First-principles data

We ran r2SCAN on HSE06 geometries on Ca on Hf's site next to a vacancy of O in monoclinic HfO2 (P21/c) (charge +1, spin 1/2, on the O site with 3 Hf at a mean 2.08 Å, about C1 symmetry, nucleus: Hf with 7 O at 2.04 to 2.23 Å, 2.23 Å from the atom with the most spin) (remark: this charge is never the stable one) and found that its net spin on the atom (in its Voronoi cell) is -0.013 electrons. When a complex of substitutional Nb on the Zr site and substitutional Ge on the Zr site (Nb_Zr–Ge_Zr) in monoclinic ZrO2 (charge -2, spin 1/2, about C1 symmetry, nucleus: Nb with 7 O at 2.00 to 2.28 Å, part of the defect and with the most spin) is calculated with r2SCAN on HSE06 geometries, the net spin on the atom (in its Voronoi cell) is 0.722 electrons. When a complex of substitutional Li on the Al site and substitutional Hf on the Al site (Li_Al–Hf_Al) in AlN (charge 0, spin 1/2, about C1 symmetry, nucleus: Al with 4 N at 1.87 to 1.89 Å, 1.89 Å from the atom with the most spin, the lower in isotropic coupling's size of 2 such) is calculated with DD-PBE0 on HSE06 geometries, the net spin on the atom (in its Voronoi cell) is -0.001 electrons. We ran DD-PBE0 on HSE06 geometries on P on Si's site next to Ti on Hf's site in HfSiO4 (I41/amd) (charge 0, spin 1/2, about C2v symmetry, nucleus: Ti with 8 O at 2.08 to 2.63 Å, part of the defect and with the most spin) and found that its net spin on the atom (in its Voronoi cell) is 0.924 electrons. We ran DD-PBE0 on HSE06 geometries on substitutional S on the Si site (S_Si) in 4H-SiC (4H polytype, charge -1, spin 1/2, on the quasi-cubic site of Si, about Cs symmetry, nucleus: Si with 4 C at 1.88 to 1.89 Å, 3.47 Å from the atom with the most spin, mean of 2 alike) and found that its net spin on the atom (in its Voronoi cell) is 0.003 electrons. When substitutional Pd on the Si site (Pd_Si) in zinc-blende Si0.5Ge0.5 (F-43m, no. 216) (an ordered alloy, charge +1, spin 1/2, about C3v symmetry, nucleus: Ge with 3 Si at 2.39 Å and 1 Pd at 2.43 Å, with the most spin) is calculated with r2SCAN on HSE06 geometries (remark: sensitive to the k-mesh), the net spin on the atom (in its Voronoi cell) is 0.240 electrons. We ran PBEsol on HSE06 geometries on Pt on Ga's site in zinc-blende GaAs (F-43m) (charge 0, spin 3/2, about Td symmetry, nucleus: Ga with 4 As at 2.45 to 2.46 Å, 3.99 Å from the atom with the most spin, mean of 12 alike) (remark: the ground state is unsure) and found that its net spin on the atom (in its Voronoi cell) is 0.029 electrons. We ran HSE06 on Ge on P's site in zinc-blende InP (F-43m) (charge 0, spin 1/2, about C1 symmetry, nucleus: P with 4 In at 2.56 to 2.59 Å, 4.11 Å from the atom with the most spin) (remark: sensitive to the k-mesh) and found that its net spin on the atom (in its Voronoi cell) is 0.071 electrons, its net s spin on the atom (in its PAW sphere) is 0.003 electrons and its net p spin on the atom (in its PAW sphere) is 0.041 electrons. When a substitutional Pd dopant (Pd_C) in diamond (C) (charge +1, spin 1/2, about C3v symmetry, nucleus: C with 4 C at 1.52 to 1.55 Å, 5.44 Å from the atom with the most spin, mean of 3 alike) is calculated with r2SCAN on HSE06 geometries, the net spin on the atom (in its Voronoi cell) is 0.008 electrons. When a complex of substitutional Zn on the Sn site and substitutional Ga on the Sn site (Zn_Sn–Ga_Sn) in cassiterite (SnO2) (charge -2, spin 1/2, about Cs symmetry, nucleus: Sn with 6 O at 2.05 to 2.09 Å, 3.63 Å from the atom with the most spin) is calculated with HSE06, the net spin on the atom (in its Voronoi cell) is 0.000 electrons. We ran PBEsol on HSE06 geometries on F on O's site next to N on O's site in HfZrO4 (Pc) (polar orthorhombic phase, Hf and Zr in alternate (001) planes, charge +1, spin 1/2, on the O site with 1 Hf and 2 Zr at a mean 2.11 Å and the O site with 2 Hf and 1 Zr at a mean 2.11 Å, about C1 symmetry, nucleus: F with 2 Zr at 2.14 to 2.29 Å and 1 Hf at 2.31 Å, part of the defect, 2.85 Å from the atom with the most spin) (remark: this charge is never the stable one) and found that its net spin on the atom (in its Voronoi cell) is -0.002 electrons. When a complex of substitutional Ti on the Si site and substitutional B on the Si site (Ti_Si–B_Si) in beta-Si3N4 (charge 0, spin 1/2, about Cs symmetry, nucleus: Si with 4 N at 1.70 to 1.78 Å, 1.78 Å from the atom with the most spin) is calculated with r2SCAN on HSE06 geometries, the net spin on the atom (in its Voronoi cell) is 0.002 electrons. When Rh on In's site in bixbyite In2O3 (Ia-3) (charge +1, spin 1/2, on the In site with 6 O at a mean 2.18 Å, about Ci symmetry, nucleus: Rh with 6 O at 1.99 to 2.05 Å, part of the defect and with the most spin) is calculated with HSE06, the net spin on the atom (in its Voronoi cell) is 0.765 electrons, the net s spin on the atom (in its PAW sphere) is 0.004 electrons, the net p spin on the atom (in its PAW sphere) is 0.003 electrons and the net d spin on the atom (in its PAW sphere) is 0.748 electrons. When Ga on the P site (Ga_P) in GaP (charge -1, spin 1/2, about Cs symmetry, nucleus: Ga with 3 P at 2.35 to 2.37 Å and 1 Ga at 2.52 Å, 2.52 Å from the atom with the most spin) is calculated with PBEsol on HSE06 geometries, the net spin on the atom (in its Voronoi cell) is 0.205 electrons. When a complex of a substitutional Se dopant and a substitutional Pt dopant (Se_Si–Pt_Si) in Si (charge 0, spin 1, about C3v symmetry, nucleus: Si with 4 Si at 2.36 Å, 7.7 Å from the atom with the most spin, mean of 6 alike) is calculated with HSE06 (remark: the ground state is unsure; sensitive to the k-mesh), the net spin on the atom (in its Voronoi cell) is 0.013 electrons, the net s spin on the atom (in its PAW sphere) is 0.001 electrons and the net p spin on the atom (in its PAW sphere) is 0.005 electrons. When a complex of an O monovacancy and substitutional Al on the Si site (V_O–Al_Si) in zircon-type ZrSiO4 (charge 0, spin 1/2, about Cs symmetry, nucleus: Si with 4 O at 1.63 to 1.65 Å, 5.51 Å from the atom with the most spin) is calculated with PBEsol on HSE06 geometries, the net spin on the atom (in its Voronoi cell) is 0.004 electrons.